Simulation summary

crystal & case & theory & result \\
\hline
intermediate in the aqueous cleavage of the Ge-Ge bond of GeH2(GeH3)-GeH3 (a cluster model of germanium) by OH⁻ & 6 further explicit waters, etchant at 1 mol/L, direct path with no adduct; at this point: with the bond broken and a new group on the center & B3LYP-D4/C-PCM & Ge-Ge distance (bond to the leaving group) 4.230 Å; Ge-O distance (new bond) 1.841 Å; angle between the new bond and the bond to the leaving group 51 degrees \\
the first intermediate in the aqueous cleavage of the Ge-Ge bond of GeH(OH)2-GeH3 (a cluster model of germanium) by HF2⁻ with NH4⁺ & 3 further explicit waters, etchant at 1 mol/L, its parts already together, associative path; at this point: adduct & B3LYP-D4/C-PCM & Ge-Ge distance (bond to the leaving group) 2.434 Å; Ge-F distance (new bond) 1.995 Å; angle between the new bond and the bond to the leaving group 89 degrees \\
second transition state in the aqueous cleavage of the Ge-Ge bond of GeH2-Ge on an edge of a ten-atom cage cut from germanium and capped with H, as on a (100) face (a cluster model of germanium) by water & 3 further explicit waters, in pure water, direct path with no adduct; at this point: H transfer & B3LYP-D4/C-PCM & Ge-Ge distance (bond to the leaving group) 4.217 Å; magnitude of the imaginary frequency 588 cm-1 \\
third transition state in the aqueous cleavage of the Ge-Ge bond of GeH(OH)2-GeH3 (a cluster model of germanium) by OH⁻ with N(CH3)4⁺ & 3 further explicit waters, etchant at 1 mol/L, its parts already together, associative path; at this point: H transfer & B3LYP-D4/C-PCM & Ge-Ge distance (bond to the leaving group) 4.231 Å; magnitude of the imaginary frequency 1387 cm-1 \\
second intermediate in the aqueous cleavage of the Ge-Ge bond of Ge(GeH3)(OH)2-GeH3 (a cluster model of germanium) by HF2⁻ & no further explicit waters, etchant at 1 mol/L, associative path; at this point: with the bond broken and a new group on the center & B3LYP-D4/C-PCM & Ge-Ge distance (bond to the leaving group) 4.169 Å; Ge-F distance (new bond) 1.800 Å; angle between the new bond and the bond to the leaving group 104 degrees \\
third transition state in the aqueous cleavage of the Ge-Ge bond of Ge(OH)F2-GeH3 (a cluster model of germanium) by HF2⁻ & 3 further explicit waters, etchant at 1 mol/L, associative path; at this point: Ge-Ge breaks and H transfer & B3LYP-D4/C-PCM & Ge-Ge distance (bond to the leaving group) 3.937 Å; magnitude of the imaginary frequency 58 cm-1 \\
the second intermediate in the aqueous cleavage of the Ge-Ge bond of Ge(OH)2F-GeH3 (a cluster model of germanium) by HF2⁻ & 3 further explicit waters, etchant at 1 mol/L, associative path; at this point: adduct & B3LYP-D4/C-PCM & Ge-Ge distance (bond to the leaving group) 2.448 Å \\
third transition state in the aqueous cleavage of the Ge-Ge bond of Ge(OH)2-Ge on an edge of a ten-atom cage cut from germanium and capped with H, as on a (100) face (a cluster model of germanium) by F⁻ & 3 further explicit waters, etchant at 1 mol/L, associative path; at this point: H transfer & B3LYP-D4/C-PCM & Ge-Ge distance (bond to the leaving group) 4.130 Å; magnitude of the imaginary frequency 1384 cm-1 \\
third transition state in the aqueous cleavage of the Ge-Ge bond of Ge(OH)-Ge at a corner of a ten-atom cage cut from germanium and capped with H, as on a (111) face (a cluster model of germanium) by HF & 3 further explicit waters, etchant at 1 mol/L, associative path; at this point: H transfer & B3LYP-D4/C-PCM & Ge-Ge distance (bond to the leaving group) 4.211 Å; magnitude of the imaginary frequency 600 cm-1 \\